- YNbO4 (P2/c): GGA-PBEsol shortest nearest-neighbor distance 1.847 angstrom
- GeSi$_{2}$C$_{2}$Sn (Cm): r²SCAN shortest nearest-neighbor distance 1.890 angstrom